## CrV2S4Se2 in P3m1, +2.25% biaxial strain in the (0001) plane, other dimensions held
rev-vdW-DF2 results
magnetization M: 0.17 μB/atom

## Al4NiCo2Ru in P4/mmm, -2.4% biaxial strain in the (100) plane
HSE03 results
magnetization M: 0.20 μB/atom

## SnCo2Ni5 in I4/mmm
r²SCAN results
average DOS within approximately ±0.2 eV of the Fermi level: 0.786 states/eV per atom
spin polarisation in the vicinity of the Fermi level: -56.03 %
largest on-site spin moment: 2.035 μB

## ScBiSn2Se2S3 in Cm, +3.6% biaxial strain in the (001) plane
HSE results
a: 13.40 angstrom
b: 5.927 angstrom
cell length c: 9.515 angstrom
density: 4.792 g cm⁻³
average nearest-neighbor distance: 2.602 angstrom
minimum first-shell distance around Sc: 2.503 angstrom

## Zn11Ca2Ba in Immm, +1.12% shear strain between [001] and [100]
GGA-PBEsol results
average DOS within approximately ±0.4 eV of the Fermi level: 0.358 states/eV per atom
energy relative to the unstrained structure: 0.171 meV/atom
shear stress σ_s: 0.259 GPa

## titanite-type CaGe2O5 in C2/c, at 16 GPa
GLLB-SC results
electron effective mass m*: 0.41 m₀

## C18H10Cl2 in P-1
r2SCAN+rVV10 results
theoretical energy gap: 1.24 eV

## Ag8Ge in I4/mmm
GGA-PBEsol results
softest optical mode frequency at q = 0 (negative if unstable): 80.09 cm⁻¹

## CuTmGe in P63mc, -2.4% uniaxial strain along [11-20]
GGA-PBEsol results
average DOS within approximately ±0.2 eV of the Fermi level: 2.851 states/eV per atom
spin polarisation in the vicinity of the Fermi level: -85.15 %
largest on-site spin moment: 1.456 μB
energy relative to the unstrained structure: 4.394 meV/atom
uniaxial stress σ (positive in tension): -3.206 GPa

## W5Ta4Cu in P4/mmm
EAM (force field) results
softest optical mode frequency at q = 0 (negative if unstable): 49.93 cm⁻¹

## CoNi5Ge3 in Amm2
r²SCAN results
remark: doubtful
compression modulus: 184 GPa

## MnFe4Pt4Ni in P4mm
PET-OMat-S (machine-learned potential) results
polycrystalline shear modulus in the Voigt-Reuss-Hill approximation: 81.67 GPa
Hill-averaged Young's modulus: 213.6 GPa
elastic stiffness coefficient c11: 311.6 GPa
elastic stiffness coefficient c12: 74.90 GPa
elastic stiffness coefficient c13: 154.9 GPa
elastic stiffness coefficient c33: 277.1 GPa